Calculated properties

At the HSE12 level, WSTe (Pmma, orthorhombic) shows a calculated smallest direct gap of 1.665 eV.
According to DFT-HSE06, SrPd₃CuAg (P6₃/mmc, hexagonal) has a calculated band gap of 0.00 eV.
At the PBEsol+DMFT level, In₂Ga₂ZnCuO₈ (Pm, monoclinic) shows a largest lasting moment of a d shell in the paramagnet of 0.927 μB and a largest instantaneous moment of a d shell of 0.967 μB.
At the BEEF-vdW level, a two-dimensional structure of As₂O₃ (C2, monoclinic) (3 layers thick) shows a mean electron mass of 1.80 m_e.